Calculations on the (11-20) HgZnSeTe surface (#160) (slab thickness = 4.3 Å) with DFT (PBEsol) yield an E_vac − E_VBM of 5.39 eV.

With DFT (r2SCAN), we obtain for a (110) film of Mg2Pb (about 10 Å thick, with Sn for the outermost Pb) an E_vac − E_VBM of 3.72 eV.